Simulation summary

| compound | symmetry | case | method | remark | result |
|---|---|---|---|---|---|
| cubic actinium phosphide (AcP) | Fm3̄m, #225 | - | HSE | - | computed least direct gap 0.72 eV; density 6.88 g/cm³; energy above competing phases -234 meV/atom |
| monoclinic CsHgGaTe₃ (cesium mercury gallium telluride) | C2/c, #15 | - | HSE | - | computed least direct gap 1.63 eV |
| CsPrCuTe3 | Cmcm | - | optB86b-vdW | 4f moments left out | net magnetic moment 0.0 μB per atom |
| tetragonal Mg₂SnSiN₄ | I4̄2m, #121 | - | Boltzmann equation in r²SCAN | - | share of the lattice thermal conductivity that is tunnelling between modes at 300 K by the Boltzmann equation in r2SCAN 0.31 %; ratio of the lattice thermal conductivity in r2SCAN at 300 K in the best direction to that in the worst 1.3; lattice thermal conductivity in r2SCAN at 300 K in the worst direction 41.86 W/(m K); mean width of the phonons, as a share of their frequency, in r2SCAN at 300 K 0.3 %; mean lattice thermal conductivity at 300 K by the Boltzmann equation in r2SCAN 49.34 W/(m K) |
| tetragonal PdPt₃Se₄ (palladium platinum selenide) | P4₂/m, #84 | - | r²SCAN | - | formation energy -0.4 eV per atom |
| Y3Al3Cr2O12 | Ia-3d | - | r²SCAN | - | energy given off in reacting with ice 0.12 eV per molecule; mass that the first step takes up from ice 2.8 % |
| orthorhombic MgAlB₄ (magnesium aluminum boride) | Immm, #71 | (001) surface plane | r²SCAN | - | work function 4.2 eV |
| KAlO2 | Pbca | - | r²SCAN+rVV10 | - | bulk modulus 75 GPa |